Calculated properties

| Formula | System | Functional | Remark | Cation Bader charge averaged over cation layer 7 (layer 1 at the positive polar face) [e] | Cation Bader charge averaged over cation layer 8 (layer 1 at the positive polar face) [e] |
|---|---|---|---|---|---|
| freestanding (011)-oriented Hf0.5Zr0.5O2 thin film 8 cation layers thick, cut from the ferroelectric orthorhombic Pca2_1 phase | polar axis c, Hf and Zr in alternate planes, with 1 × (O replaced by NH) on each face per 37 Å² cell, faces named by its polarization as cut | r2SCAN+rVV10 | not checked against measurements; the film left that phase as it relaxed, and what it became depends on the search | 2.62 | 2.59 |
| freestanding (101)-oriented HfO2 thin film 8 cation layers thick, cut from the ferroelectric orthorhombic Pca2_1 phase | c-axis polarization, per 36 Å² cell: 1 extra OH⁻ on the positive side, 1 extra H⁺ on the negative side | r2SCAN+rVV10 | not checked against measurements | 2.66 | 2.60 |